According to PBEsol ΔSCF on r²SCAN geometries, the N_C–Si_C center in 4H-silicon carbide (P63mc) (4H polytype, charge +1, on the C site with 4 Si at 1.89 Å and the C site with 4 Si at 1.88 to 1.90 Å, atom: N with 4 Si at 1.88 to 1.92 Å, part of the defect) (remark: such values missed their lab check) has a N 1s core-level shift with respect to N_C in the +1 charge state of -0.06 eV. According to LAK on r²SCAN geometries, an O atom (of a hydroxyl; neighbours Ga at 1.91 Å (which has 5 O), Ga at 1.96 Å (5 O); H at 0.986 Å; 0.99 Å from the defect) at interstitial H (charge -1; as a hydroxyl; nearest metals Ga at 2.4 Å, Ga at 2.5 Å, Ga at 2.5 Å, Ga at 2.7 Å and Ga at 2.8 Å) in non-crystalline In-Ga oxide of metal composition In:Ga = 1:5 (remark: such values missed their lab check; a learned potential made the glass; metals trap two of the electrons, and in HSE06 such forms are almost never as stable as charge +1) has a ¹⁷O quadrupole coupling constant (C_Q) of 6.62 MHz and a quadrupolar asymmetry of 0.63. At the r²SCAN ΔSCF on r²SCAN+rVV10 geometries level, a C atom (bonded to 2 H, O and C; one of 3 alike) of intact adsorbed (3-aminopropyl)triethoxysilane on bare Mo(110) surface (0.65 nm⁻² coverage) (remark: its lab check passed, but had no case like this) shows a C 1s core-level binding energy (CLBE, Fermi-level reference, aligned to one measured peak) of 286.64 eV. According to PBEsol + Kubo-Greenwood, randomly distributed Sn_Rh substitutional defects in cubic Rh (rhodium) (Fm-3m) (N_defects/N_sites = 2.9/100, static ions, directional average) has an electrical resistivity in the T → 0 limit of 10.4 μΩ-cm and a specific residual resistivity of the defects ρ0/c of 3.6 μΩ cm per % of sites. According to HSE06 on r²SCAN geometries, an O atom (bonded to 1 In, 1 Ga and 1 Zn; 3.62 Å from the defect) at an O vacancy holding one H (charge -1; as H on metal; the missing O was bonded to 1 In and 2 Zn; nearest metals Zn at 1.6 Å, Zn at 1.8 Å, In at 1.8 Å, In at 2.8 Å and Zn at 2.8 Å) in amorphous oxide with a metal composition of In:Ga:Zn = 1:1:4 (remark: such values missed their lab check; a learned potential made the glass; metals trap two of the electrons, and in HSE06 such forms are almost never as stable as charge +1; the sign means little, as η is near 1) has a ¹⁷O quadrupole coupling constant (C_Q) of 4.76 MHz. At the r²SCAN on HSE06 geometries level, an Ir_Sn center in rutile tin dioxide (charge +1, spin 1, about D2h symmetry, nucleus: Sn with 6 O at 2.05 to 2.15 Å, 3.73 Å from the atom with the most spin, mean of 4 alike) shows a N↑ − N↓ in the atom's Voronoi cell of 0.002 electrons. At the HSE06 on r²SCAN geometries level, cubic SrTiO3 (Pm-3m) with Ce on 6.25% of the Ti sites (1.0×10²¹ cm⁻³) (periodic array of neutral dopants, at the undoped r2SCAN lattice, no spin-orbit coupling) (remark: not checked against measurements; forms that distort the whole host were lower) shows an energy shift on doping of the lowest component of the split conduction band minimum of 0.067 eV, a spectral weight of the lowest level formed by splitting of the conduction band edge Ec of 80 %, a conduction band edge shift ΔEc on doping (second-lowest split level) of 0.387 eV and a spectral weight of the second-lowest level of the split conduction band edge of 17 %. According to r²SCAN ΔSCF on r²SCAN+rVV10 geometries, an F atom (bonded to C; F-C 1.35 Å) of intact adsorbed hexafluorobutadiene on fluorinated monoclinic HfO2(-111) surface (18.3 F/nm²) (0.76 nm⁻² coverage) (remark: its lab check passed, but had no case like this; the surface is metastable, as it has a lower form) has a F 1s binding energy (referenced to the vacuum level of the adsorbate-free surface, calibrated to one measured line) of 693.07 eV. At the LDA on PBEsol geometries level, randomly placed Ir atoms on Ru sites in Ru (P63/mmc) (6.2 per 100 lattice sites) shows an electronic density of states at the Fermi energy, N(EF) of 0.91 states/(eV atom). At the LAK with a full core hole on r²SCAN geometries level, an O atom (of a hydroxyl; neighbours Zn at 1.97 Å (which has 4 O), In at 2.12 Å (4 O), In at 2.49 Å (6 O); H at 0.975 Å; 0.97 Å from the defect) at interstitial H (charge +1; as a hydroxyl; nearest metals Zn at 2.4 Å, In at 2.6 Å, In at 2.9 Å, In at 3.1 Å and Ga at 3.2 Å) in InGaZnO4 in a low-density amorphous state at 5.24 g/cm³ (broadening width 1 eV, energies corrected to reproduce the experimental peak in ZnO) (remark: such values missed their lab check; a learned potential made the glass) shows an oxygen K-edge XAS onset (0.25 Mb cross-section threshold) of 533.54 eV, a center of mass of the O K-edge XAS spectrum between 528 and 548 eV of 539.18 eV, a location of the 1st of 2 maxima in the O K-edge absorption cross-section of 535.7 eV and an energy of the 2nd of 2 peaks in the O K-edge XANES of 541.4 eV. According to PBEsol, NaCl-type AlN with Fe substituting 8.33% of the cations (0 GPa, Al44Fe4N48 quasirandom supercell, single configuration) (remark: the same calculation in r2SCAN+rVV10 missed its lab check; a structure wasn't relaxed in its final electronic state; an electronic state is unsure) has a relative energy (wurtzite phase = 0) of 159.7 meV per formula unit. At the ωB97M-V//ωB97X-D3(BJ) level, the homogeneous gas reaction in which MoOCl4 and In(CH3)3 swap ligands to yield MoO(CH3)Cl3 and In(CH3)2Cl (remark: not checked against measurements; part of the path wasn't followed, so the barrier may be higher) shows an enthalpy barrier at 298 K for the singlet channel relative to the free reactants of -19.0 kJ mol⁻¹.